PBE+U gives BaGdGe (Pnma, No. 62) a ΔHf of -0.5 eV/atom. WC gives HgBeS2 (P63mc, No. 186) a ΔHf of -0.5 eV/atom. GGA-PBE gives MgSnO3 (R32, No. 155) (remark: doubtful: it includes the strain energy of another functional's geometry) a ΔHf of -2.0 eV/atom. DFT-LDA predicts that hexagonal K3Bi (P63/mmc, No. 194) (remark: doubtful: it includes the strain energy of another functional's geometry) has a ΔHf of -0.4 eV/atom. When K3Bi (P63/mmc) is measured, the formation enthalpy is -226.4 kJ/mol. vdW-DF-cx gives ordered ScIn0.5Ga0.5O3 (P1, No. 1) (P1 site ordering, fraction of unlike pairs = 50%) (remark: doubtful: it includes the strain energy of another functional's geometry) a ΔHf of -2.7 eV/atom. RPBE predicts that Ti2N2O (Cmc21, No. 36) has a ΔHf of -1.7 eV/atom. GGA-PBE predicts that V2Zn9Al3 (P-3m1, No. 164) has a ΔHf of -0.1 eV/atom. SevenNet-0 (machine-learned potential) predicts that RuRh (P2/m) has a ΔHf of 0.0 eV/atom. GGA-PBE gives ZrTaC2 (Pmmm) a ΔHf of 0.1 eV/atom. PET-OMAD-S (machine-learned potential) predicts that Sc4YAlN6 (C2, No. 5) has a ΔHf of -1.8 eV/atom. r2SCAN meta-GGA predicts that HfMoN2 (P-6m2) has a ΔHf of -1.0 eV/atom. GGA-PBEsol gives Ba3SnTa2O9 (P-3m1) a ΔHf of -2.8 eV/atom. r2SCAN meta-GGA gives ordered W0.5Mo0.5S2 (P-3m1, No. 164) (remark: doubtful: it includes the strain energy of another functional's geometry) a ΔHf of -1.0 eV/atom. MACE-MPA-0 (machine-learned potential) gives ordered Sr0.5Ba0.5TiO3 (Fm-3m, No. 225) a ΔHf of -3.3 eV/atom. GGA-PBEsol gives LaGaTe2H2 (Pmm2, No. 25) a ΔHf of -0.4 eV/atom. r2SCAN meta-GGA gives ordered Ta0.5Nb0.5P (Pmm2, No. 25) a ΔHf of -1.1 eV/atom.